Computed values

[r2SCAN] Zr3Hf2CN4 [No. 166], under biaxial strain of +1% in the (0001) plane: lattice constant a = 3.274 Å, lattice constant c = 39.38 Å, density = 9.522 g/cm³, mean distance to the nearest neighbour = 2.295 Å, shortest distance from N to its first shell of neighbours = 2.289 Å, longest distance from N to its first shell of neighbours = 2.315 Å
[PBEsol] HfTi2CN2 [No. 44], under uniaxial strain of -0.5% in the [100] direction: lattice constant a = 3.065 Å, lattice constant b = 4.334 Å, lattice constant c = 9.268 Å, density = 8.476 g/cm³, mean distance to the nearest neighbour = 2.132 Å, shortest distance from Ti to its first shell of neighbours = 2.107 Å
[PBE] cubic germanium monotelluride [No. 225]: lattice constant a = 6.018 Å, density = 6.102 g/cm³, mean distance to the nearest neighbour = 3.009 Å; vs experimental value: a = 6.01 Å (β, rock-salt, high-temperature phase, stable above 630-700 K), density 6.19 g/cm³ (β, cubic)
[r2SCAN] SnHfO4 [No. 31], at a pressure of 20 GPa: lattice constant a = 3.148 Å, lattice constant b = 9.401 Å, lattice constant c = 4.574 Å, density = 8.863 g/cm³, mean distance to the nearest neighbour = 2.008 Å, mean distance from the Sn site to its 6 nearest neighbours = 2.021 Å
[PBE] SnPbCl4, isolated sheet: lattice constant a = 4.338 Å, lattice constant b = 7.511 Å, mean distance to the nearest neighbour = 2.900 Å, height between the outermost atoms = 2.999 Å, shortest distance from Sn to its first shell of neighbours = 2.891 Å, longest distance from Sn to its first shell of neighbours = 2.898 Å
[PBE] TaSbO5 [I4mm], at 10 GPa: lattice constant a = 5.298 Å, lattice constant c = 8.701 Å, density = 5.203 g/cm³, mean distance to the nearest neighbour = 1.872 Å, shortest distance from Ta to its first shell of neighbours = 1.815 Å, longest distance from Ta to its first shell of neighbours = 1.907 Å
[PBE] zinc-blende Sn0.5Ge0.5, under uniaxial strain of +0.5% in the [111] direction: lattice constant a = 6.220 Å, density = 5.280 g/cm³, mean distance to the nearest neighbour = 2.692 Å, shortest distance from Sn to its first shell of neighbours = 2.692 Å, longest distance from Sn to its first shell of neighbours = 2.697 Å, mean transverse strain = -0.102 %
[PBEsol] In3BP4 [No. 215], at a pressure of 1.5 GPa: lattice constant a = 5.501 Å, density = 4.780 g/cm³, mean distance to the nearest neighbour = 2.216 Å, shortest distance from P to its first shell of neighbours = 2.034 Å, longest distance from P to its first shell of neighbours = 2.034 Å, change in volume = -1.736 %
[PBEsol] RbCuTiN2 [P-4m2], +1.5% uniaxial strain along [001]: lattice constant a = 3.561 Å, lattice constant c = 6.516 Å, density = 4.521 g/cm³, mean distance to the nearest neighbour = 2.194 Å, shortest distance from Cu to its first shell of neighbours = 2.012 Å, longest distance from Cu to its first shell of neighbours = 2.012 Å
[PBEsol] Ni3RuGe4 [No. 6]: lattice constant a = 5.565 Å, lattice constant b = 3.181 Å, lattice constant c = 6.103 Å, density = 8.726 g/cm³, mean distance to the nearest neighbour = 2.361 Å, β of the conventional cell = 90.20 °
[r2SCAN] silver antimony selenide [No. 123], under uniaxial strain of +0.75% in the [110] direction: lattice constant a = 4.101 Å, lattice constant c = 5.615 Å, density = 6.815 g/cm³, mean distance to the nearest neighbour = 2.807 Å, shortest distance from Ag to its first shell of neighbours = 2.807 Å, longest distance from Ag to its first shell of neighbours = 2.913 Å; vs experimental value: unstrained AgSbSe2 (halite, Fm-3m): density 6.6 g/cm³
[PBE+D3(BJ)] selenium [No. 152], under biaxial strain of +0.75% in the (0001) plane: lattice constant a = 4.074 Å, lattice constant c = 5.111 Å, density = 5.355 g/cm³, mean distance to the nearest neighbour = 2.441 Å, shortest distance from Se to its first shell of neighbours = 2.441 Å, longest distance from Se to its first shell of neighbours = 2.441 Å; vs experimental value: unstrained Se (trigonal gray, P3121): density 4.8088 g/cm³ (X-ray density); unstrained Se (γ, P3121): a = 4.36, c = 4.96 Å
[PBE] TaNb2CN2 [C2/m], at 4 GPa: lattice constant a = 16.34 Å, lattice constant b = 3.121 Å, lattice constant c = 5.399 Å, density = 10.39 g/cm³, mean distance to the nearest neighbour = 2.199 Å, shortest distance from C to its first shell of neighbours = 2.181 Å
[PBEsol] Ni3PtGe4 [No. 6]: lattice constant a = 5.396 Å, lattice constant b = 3.519 Å, lattice constant c = 5.870 Å, density = 9.858 g/cm³, mean distance to the nearest neighbour = 2.365 Å, β of the conventional cell = 90.17 °
[PBEsol] InSc2YN4 [No. 160], under biaxial strain of -1.2% in the (0001) plane: lattice constant a = 3.242 Å, lattice constant c = 31.84 Å, density = 6.007 g/cm³, mean distance to the nearest neighbour = 2.274 Å, shortest distance from In to its first shell of neighbours = 2.301 Å, longest distance from In to its first shell of neighbours = 2.327 Å
[PBE+D3(BJ)] WMoSe4 [P21/m], +1.2% uniaxial strain along [100]: lattice constant a = 5.980 Å, lattice constant b = 3.272 Å, lattice constant c = 12.57 Å, density = 8.072 g/cm³, mean distance to the nearest neighbour = 2.542 Å, shortest distance from Mo to its first shell of neighbours = 2.506 Å